silicon (100) surface in the 2×1 reconstruction with one hydrogen atom bonded to each dimer atom, O atom (in C10H14IrO4; bonded to C and Ir; one of 4 alike) of the adsorbed product of the step Si-H* + Ir(acac)3 → Si-Ir(acac)2* + Hacac, coverage 0.85 per nm²
functional: r2SCAN+rVV10
remark: the product may have lower forms
bond length O-C: 1.28 Å
bond length O-Ir: 2.01 Å
height above the adsorbate-free surface's top heavy atom: 2.5 Å